According to DFT-r2SCAN, an H atom (neighbours Ga at 1.68 Å (which has 4 O), In at 2.05 Å (5 O); nearest O at 2.49 and 2.50 Å) at an O vacancy holding two H (charge +1; as two H on metals; the missing O was bonded to 2 In, 1 Ga and 1 Zn; nearest metals Ga at 2.1 Å, In at 2.2 Å, Zn at 2.3 Å, In at 2.5 Å and Zn at 3.2 Å) in a-InGaZnO4 (remark: a learned potential made the glass; the structure isn't a minimum in HSE06; this form is never the stable one in HSE06) has a local s spin magnetization inside the PAW sphere of 0.001 electrons.